Simulation summary

According to r2SCAN, one additional He atom incorporated in an amorphous Ti37Al27C36 matrix (average over structural realizations) (remark: not checked against measurements; a site's energy may be too low, if the glass itself settled; a cell of the glass isn't fully settled; the settled glass's own saddles weren't calculated, which makes the barrier unsure; a most stable site has a host atom moved to another place, and a lower one may have been missed; a learned potential made the glass) has a ZPE correction to the diffusion activation energy of -0.01 eV.